CuCd$_2$GaSe$_4$ in Pmn2$_1$, no. 31 was studied in GW (G0W0 from r2SCAN), where its calculated energy gap equals 0.95 eV.

Within HSE06+D3, Mo$_2$SSe$_3$ in P2$_1$/m, no. 11 is found to have a calculated energy gap of 1.42 eV.